Computed values

compound & symmetry & system & theory & remark & result \\
\hline
Co4Si & I4/m & -0.5% uniaxial strain along [001] & PBEsol+DMFT & - & largest long-lived d-shell local moment in the paramagnetic state 0.467 Bohr magnetons; largest instantaneous d-shell magnetic moment 1.501 Bohr magnetons; quasiparticle mass enhancement factor m*/m$_{b}$ 1.800 \\
SnSiO$_{3}$ & R-3 & with the lattice vectors of ZnSiO$_{3}$ & r2SCAN meta-GGA & doubtful: a control may not isolate what it is meant to, or may not be quite as described & mean distance to the closest neighbouring atom 1.845 angstrom; average of the 3 shortest interatomic distances from the Sn site 2.304 angstrom \\